[r²SCAN+rVV10] amorphous SiO2, one HCl molecule, at one cell's bottleneck, in a ring of 9 Si and 9 O atoms, centred 2.05 Å from the nearest atom of the undisturbed glass, closest contact H to O 1.70 Å (remark: not checked against measurements; a learned potential made the glass): percolation barrier for permeation through the glass, measured from the free gas = 1.25 eV, diffusion barrier (highest point on the lowest-barrier path through the glass, relative to the lowest-energy site) = 1.71 eV, ΔE_ZPE for the barrier to permeation = 0.07 eV